DFT results

With harmonic transition-state theory on r2SCAN+rVV10//rev-vdW-DF2, we obtain for SiH3F* → SiH2F* + H* on Mo(321) (remark: the same calculation in rev-vdW-DF2 missed its lab check on barriers; it probably has a faster way to split) a log10 of the forward rate constant in s⁻¹ (200 °C) of 12.8, a log10 of the forward rate constant in s⁻¹ (300 °C) of 12.8, a log10 of the forward rate constant in s⁻¹ (400 °C) of 12.8, a log10 of the backward rate constant in s⁻¹ (300 °C, per site at unit coverages) of 2.6 and a log10 of the reaction probability per collision from the gas (300 °C) of 0.0.
With harmonic transition-state theory on rev-vdW-DF2, we obtain for splitting of surface-bound Ru(CH2C(CH)CH2)(CO)3 into surface-bound Ru(CO)3 and CH2C(CH)CH2 on ruthenium(10-11) (remark: this method missed its lab check on barriers; only an estimate, as no saddle converged) a log10 of the forward rate constant in s⁻¹ (200 °C) of 8.2, a log10 of the forward rate constant in s⁻¹ (300 °C) of 9.0 and a log10 of the forward rate constant in s⁻¹ (400 °C) of 9.6.
With harmonic transition-state theory on RPBE//rev-vdW-DF2, we obtain for the reaction Rh(acac)(cod)* + O* → Rh(acac)* + cyclo[CH(O)CH2CH2CHCHCH2CH2CH]* on Rh(111) (acac: acetylacetonate, cod: 1,5-cyclooctadiene) (remark: the path may rise further; only an estimate, as no saddle converged) a log10 of the forward rate constant in s⁻¹ (200 °C, per site at unit coverages) of -13.9, a log10 of the forward rate constant in s⁻¹ (300 °C, per site at unit coverages) of -9.1, a log10 of the forward rate constant in s⁻¹ (400 °C, per site at unit coverages) of -5.7 and a log10 of the backward rate constant in s⁻¹ (300 °C, per site at unit coverages) of 1.3.
With harmonic transition-state theory on RPBE//rev-vdW-DF2, we obtain for CH2C(O)O* → CHC(O)O* + H* on Ir(211) a log10 of the forward rate constant in s⁻¹ (200 °C) of 11.3, a log10 of the forward rate constant in s⁻¹ (300 °C) of 11.8, a log10 of the forward rate constant in s⁻¹ (400 °C) of 12.1 and a log10 of the backward rate constant in s⁻¹ (300 °C, per site at unit coverages) of 10.4.